Task: estimate the r²SCAN+rVV10 result for the band of the twist of SiH2 bonded to Cl and Sn (one mode per cell) at the reacting site after the step SiH2Cl2(g) → SiH2Cl* + Cl* (at the two atoms of one dimer (bare Si and bare Sn)) on otherwise H-terminated Si(001)-2×1 (lateral cell size 2.4 nm²) (remark: not checked against measurements; this method's intensities are noisy on Si and Ge, and weak ones by twofold or more; the product may have lower forms).
Answer: infrared band strength per cell for out-of-plane polarisation 0.6 km/mol

Task: estimate the GGA-PBEsol result for the band of the symmetric C-H stretch of CH3 bonded to C (2 modes per cell) at the reacting site after the step O-H* + Hf(MeCp)2Me(OMe) → O-Hf(MeCp)2(OMe)* + CH4 on hydroxylated α-cristobalite SiO₂(101) (single silanols, 4.9 OH/nm²) (lateral cell size 1.6 nm²) (remark: not checked against measurements; the product may have lower forms; rough, from few k-points).
Answer: sum of the two in-plane components of the infrared intensity per cell 32 km/mol